DFT results

formula, symmetry, method, ionization energy [eV], observed
15R-carborundum(11-20), R3m, r²SCAN, 5.58, "SiC (cubic, F-43m): ionisation energy = 7 eV (photoemission threshold)"